With r²SCAN, we obtain for WGa₄ (Im-3m) an interband ε2 (0.5 eV) of 14, an interband ε2 (0.75 eV) of 11, an interband ε2 (1 eV) of 11, an interband ε2 (1.25 eV) of 10, an interband ε2 (1.5 eV) of 10 and an interband ε2 (2 eV) of 11. Calculations on Y₂Co₃Ga₉ (Cmcm) with r²SCAN yield a net magnetic moment of 0.00 μB/atom. With r2SCAN+rVV10, we obtain for NiCoTe2 (Ibam) a mean Bader charge (Ni) of 0.05 e, a mean Bader charge (Co) of 0.24 e and a mean Bader charge (Te) of -0.15 e. Calculations on Th₂Re₂Si₂C (C2/m) with r²SCAN yield a states at the Fermi level per eV per atom of its element (Th 6d) of 0.33, a states at the Fermi level per eV per atom of its element (Th 5f) of 0.12, a states at the Fermi level per eV per atom of its element (Re 5d) of 0.32, a states at the Fermi level per eV per atom of its element (Si 3p) of 0.084 and a states at the Fermi level per eV per atom of its element (C 2p) of 0.052. With r²SCAN, we obtain for SrIn₅ (P6/mmm) (remark: metallic, and in good metals electrons carry most of the heat) an electronic thermal conductivity by Wiedemann Franz at 300 K of 19 W/(m K), a bulk over shear modulus of 2.76, a longitudinal sound speed of 2.89 km/s, a transverse sound speed of 1.43 km/s, a mean sound speed of 1.61 km/s, a Debye temperature of 158 K and a minimum lattice thermal conductivity of 0.35 W/(m K). With r²SCAN, we obtain for VRh₂Cu (P4/mmm) a states at the Fermi level of 0.50 per eV per atom. With r2SCAN+rVV10, we obtain for C₁₂H₉BrN₂ (P-1) a mean Bader charge (C) of 0.17 e, a mean Bader charge (H) of 0.15 e, a mean Bader charge (N) of -1.32 e and a mean Bader charge (Br) of -0.74 e. Calculations on Ni5IrZn4 (P4/mmm) with r²SCAN yield a volume of 11.8 Å³/atom.